Computed values

Q: What does r²SCAN give for a substitutional Rh impurity in Al (Fm-3m) (remark: not checked against measurements)?
A: The solution energy (against bulk Rh) is -2.14 eV.

Task: estimate the DD-PBE0 on r²SCAN geometries result for an extra Rh atom in amorphous sp²-bonded BN (q = +2, midgap Fermi level, mean over the most stable site in each supercell) (remark: not checked against measurements; the glass is a bond-switching model; the glass settled further in some cells).
Answer: solution energy (against a free Rh atom) -1.85 eV

Q: What does PBEsol on r²SCAN geometries give for antimony interstitial in amorphous Ti35Al15N50 (geometry-optimized from the largest cavities, site average) (remark: not checked against measurements; a learned potential made the glass)?
A: The solution energy (against bulk Sb) is 1.51 eV.

Task: estimate the optB86b-vdW on r²SCAN geometries result for Cr on Al's site in Ni2Al3 (P-3m1) (the lowest of the inequivalent sites) (remark: not checked against measurements).
Answer: solution energy (against bulk Cr and bulk Al) 2.13 eV